Computed values

r²SCAN+rVV10 predicts that the magnesium tin antimonide MgSn$_2$Sb$_2$ (space group Cmc2$_1$, #36) has a bulk elastic modulus of 36 GPa.
DFT (r2SCAN) gives the (001) surface plane of Hf$_3$Si$_2$As$_4$ (space group Pmmn, #59) a workfunction of 5.26 eV.
r²SCAN+rVV10 predicts that the strontium manganese oxide Sr$_3$Mn$_2$O$_8$ (space group R$\bar{3}$m, #166) has a bulk elastic modulus of 96 GPa.
DFT (r2SCAN) predicts that TaSe$_2$S (space group P2$_1$/m, #11) has a formation energy per atom of -0.78 eV/atom.
DFT (r2SCAN) predicts that the Er-Pd-Au compound Er$_5$Pd$_2$Au (space group P4/ncc, #130) (species: N2 O2) has an energy released on N$_2$ uptake of 8.16 eV per molecule, a first-step N$_2$ uptake by mass of 1.1 %, an energy released on O$_2$ uptake of 13.12 eV per molecule and a first-step O$_2$ uptake by mass of 1.9 %.
DFT (r2SCAN) gives Gd2Ge2O7 (space group P41212) a D$_{calc}$ of 6.38 g/cm³, a decomposition energy ΔE$_d$ (compound minus competing phases) of -35 meV per atom and an E$_{coh}$ of 6.03 eV/atom. In experiments on Gd2Ge2O7 (phase not stated), the density is 6.7 g/cm³.
DFT (r2SCAN) gives Nb2VO3 (space group P4/mmm) a highest magnetic moment on any atom of 1.30 Bohr magnetons, a magnetic polarization J of 0.00 T, a Fermi-level spin polarization magnitude of 0.00 % and an energy of the lowest non-ferromagnetic order relative to the ferromagnetic state of -91 meV per magnetic atom.
hybrid DFT (HSE06) predicts that the thallium strontium oxide Tl$_2$SrO$_2$ (space group R$\bar{3}$m, #166) has a net magnetization of 0.00 Bohr magnetons per atom.
DFT (r2SCAN) gives the Hf-Mo compound HfMo$_7$ (space group C2/m, #12) a cell volume per atom of 16.1 A^3/atom.
DFT (r2SCAN) predicts that CeTh7O16 (space group C2/m) has a r2SCAN electronic dielectric constant of 4.82.
r²SCAN+rVV10 predicts that the rubidium beryllium phosphide RbBeP (space group P4/nmm, #129) has a D$_{calc}$ of 3.30 g/cm³, a decomposition energy ΔE$_d$ (compound minus competing phases) of 135 meV per atom and an E$_{coh}$ of 3.21 eV/atom.
r²SCAN+rVV10 gives CsSi$_{17}$P$_3$ (space group Pmmn, #59) a cell volume per atom of 21.5 A^3/atom.